First-principles data

HSE06 run on Pt on Si's site with added H near the interface of SiO2 on Si(001), 3.6 Å into the Si from interface 1 (remark: one site in one model) finished: net spin magnetic moment in charge state -1 = 0.00 μ_B